{"formula": "ordered W0.5Mo1.5N", "sg": "Imm2", "case": "(100) surface plane, 8.4 Å thick layer", "xc": "PBE", "remark": "doubtful", "density of states within about 0.2 eV of the Fermi level [states/eV per atom]": 0.609}
{"formula": "NbTi", "sg": "Cmmm", "case": "(100) surface plane, 8.1 Å thick layer", "xc": "PBEsol", "density of states within about 0.2 eV of the Fermi level [states/eV per atom]": 1.313}
{"formula": "TiSi (titanium monosilicide)", "sg": "Cmmm", "case": "(010) surface plane, 10.3 Å thick layer", "xc": "WC", "density of states within about 0.2 eV of the Fermi level [states/eV per atom]": 0.715}
{"formula": "C3Hf2Ti", "sg": "Cmmm", "case": "(010) surface plane, 13.5 Å thick layer", "xc": "PBEsol", "density of states within about 0.2 eV of the Fermi level [states/eV per atom]": 0.160}
{"formula": "L10 PdPt", "xc": "PBEsol", "density of states within about 0.2 eV of the Fermi level [states/eV per atom]": 1.854, "mean Fermi velocity [10⁵ m/s]": 3.343}
{"formula": "eta-MgZn2", "sg": "P63/mmc", "case": "(10-10) surface plane, 8.9 Å thick layer", "xc": "PBEsol", "remark": "doubtful", "density of states within about 0.2 eV of the Fermi level [states/eV per atom]": 0.303}
{"formula": "CuSSe", "sg": "Pca21", "case": "(100) surface plane, 6.0 Å thick layer", "xc": "PBE", "density of states within about 0.2 eV of the Fermi level [states/eV per atom]": 0.878}
{"formula": "PtSi2Ti", "sg": "Pmn21", "case": "(100) surface plane, 5.4 Å thick layer", "xc": "LDA", "density of states within about 0.2 eV of the Fermi level [states/eV per atom]": 0.962}
{"formula": "HfN3Zr2", "sg": "C2/m", "case": "(010) surface plane, 4.8 Å thick layer", "xc": "r2SCAN", "density of states within about 0.2 eV of the Fermi level [states/eV per atom]": 0.611}
{"formula": "CNTi2", "sg": "P-3m1", "xc": "PBE", "density of states within about 0.2 eV of the Fermi level [states/eV per atom]": 0.423, "mean Fermi velocity [10⁵ m/s]": 3.750}
{"formula": "As2BaCu2", "sg": "I4/mmm", "xc": "PBEsol", "density of states within about 0.2 eV of the Fermi level [states/eV per atom]": 0.458}
{"formula": "dhcp cobalt", "sg": "P63/mmc", "case": "(10-10) surface plane, 4.3 Å thick layer", "xc": "PBE", "density of states within about 0.2 eV of the Fermi level [states/eV per atom]": 1.135, "spin polarisation near the Fermi level [%]": -72.03, "largest spin moment on one atom [μB]": 1.810}